DFT results

[HSE06] zinc-blende gallium(III) antimonide [F-43m], Sr_Ga: shortest Sr–Sb separation, defect charge +1 = 3.09 Å, distance of the Sr atom from the lattice site, charge +1 = 1.39 Å, shortest Sr–Sb separation, defect charge 0 = 3.07 Å, distance of the Sr atom from the lattice site, charge 0 = 1.31 Å